Simulation summary

* zinc blende gallium phosphide (space group F-43m, No. 216), pair made of a silicon substitutional on gallium and a phosphorus vacancy (Si_Ga–V_P), charge +1, spin 1/2, about Cs symmetry, nucleus: Si with 3 P at 2.29 Å, part of the defect and with the most spin: PBEsol on HSE06 geometries (remark: this charge is never the stable one) spin-up minus spin-down electron count in the atom's Voronoi cell 0.327 electrons
* clean InAs(001) with the β2(2×4) reconstruction, reaction PH2C(CH3)3(g) → PHC(CH3)3* + H* (dissociative adsorption) at the two atoms of one dimer (bare As and bare As), the dimer is a top one, 2.96 nm² cell: HSE06-D3(BJ)//r²SCAN+rVV10 (remark: not checked against measurements; the adsorbed state is at another site) adsorption energy before reaction (negative if bound) -1.37 eV
* amorphous La2Si2O7, reaction Si-O + H2S → Si-SH + H-O of one molecule with one Si-O bond, at one 1.58 Å bond picked for a low product, with the attacked Si bonded to 4 O, and the leaving O to 1 Si and 2 La at angles of 103° and 147° to the bond, before the molecule comes: r²SCAN+rVV10 (remark: a learned potential made the glass) net Bader charge of the silicon atom under attack 3.21 e, partial charge (Bader) on the leaving O -1.54 e
* additional S atom in a-WN, in one cell, at the highest saddle of the easiest endless path, with nearby atoms N 2.17, W 2.25, W 2.26, W 2.58, W 2.64, W 2.84 Å away, without zero-point energy: RPBE on rescaled r²SCAN geometries (remark: not checked against measurements; an unconverged hop may be higher; for H in metallic glasses such barriers are mostly above the measured ones; a learned potential made the glass) Ea per atom for permeation from triplet S2(g) 3.39 eV
* AlCl3F/RuAl(110) with mixed Al/Ru termination: RPBE//rev-vdW-DF2 (remark: the same calculation in rev-vdW-DF2 missed its lab check) ΔE_form (ref. Al(s), HCl(g), HF(g), H2(g)) -5.02 eV
* step Rh(CH2CHCH2)(CO)2* + O* → Rh(CO)2* + CH2CH(CH2)O* on Rh(211) with a preadsorbed O coverage of 7.5 nm⁻², 1.07 nm² cell: optB88-vdW//rev-vdW-DF2 (remark: the same calculation in rev-vdW-DF2 missed its lab check on clean surfaces' barriers; the layer rearranges into a higher form than its reference, and a lower one may exist; the barrier may be too low, as DFT didn't follow the whole path; DFT didn't follow the whole path) reaction barrier referenced to the separately adsorbed reactants 1.63 eV
* diffusion of the pair of substitutional Sn and a vacancy on Si sites along the (131) twin boundary in C54 TiSi2, with a the shortest axis and c the longest: DFT-PBEsol (remark: not checked against measurements) point-defect segregation energy from bulk TiSi2 (negative if exothermic) -1.50 eV
* amorphous In-Ga-Zn oxide (In:Ga:Zn = 1:4:1), Ga atom (bonded to 4 O; 3.25 Å from the defect) at an O vacancy holding one H (charge +1; as H on metal; the missing O was bonded to 1 In and 3 Ga; nearest metals Ga at 1.9 Å, Ga at 2.1 Å, Ga at 2.5 Å, In at 2.5 Å and Ga at 3.2 Å): HSE06 on r²SCAN geometries (remark: such values missed their lab check; a learned potential made the glass) ⁷¹Ga quadrupole coupling constant (C_Q) 27.0 MHz
* (101) surface of α-cristobalite SiO2 with 4.9 Q³ silanols/nm², band of the C-H stretch of CH3 bonded to N (the higher in wavenumber of 2 such; 4 modes per cell) at the reacting site after the step O-SiMe3* + Sn(NMe2)4 → O-Sn(NMe2)3* + SiMe3(NMe2) (earlier: SiMe3(NMe2) binds at O-H and loses NMe2 as HNMe2), 1.6 nm² cell: r²SCAN+rVV10 (remark: such values missed their lab check in r2SCAN+rVV10; the product may have lower forms) intensity-weighted ⟨ν̃_harm⟩ 3008 1/cm, Morse-corrected vibrational frequency 2878 1/cm, harmonic vibrational frequency upon H-to-D isotopic substitution 2222 1/cm
* SiO2 on (001) silicon, added F atom (bonded to 1 Si at 1.67 Å; 0.6 Å into the amorphous SiO2 from the interface) at a regular Si-Si bond with added F (charge -1; 0.3 Å into the amorphous SiO2 from the interface) in a stack: HSE06 ΔSCF (remark: atoms' shifts narrowly missed their lab check; one small model of the interface; the passivant doesn't stay bonded at the defect) F 1s BE (vs. Si VBM, calibrated to one measured peak) 683.35 eV
* [In(C6H4O2)3]3− in water, octahedral, singlet, ligand bound by 6 phenolic O; ligand, in any protonation state: catecholate: B3LYP-D4/C-PCM with 12 explicit outer waters mean In–O(phenolic) bond length 2.183 angstrom, count of donated hydrogen bonds to outer-sphere water 0.00, number of solute–outer water hydrogen bonds with the solute as acceptor 9
* H2O2/GaN(10-10) adsorption system with a bare substrate, coverage 1.01 per nm², reacted: split into O2H (on Ga) and H (on N), 1 O-H bond opened: ωB97M-V//r²SCAN+rVV10 (remark: not checked against measurements; other products may be lower) reactive chemisorption energy, gas-phase reference (negative = exothermic) -2.95 eV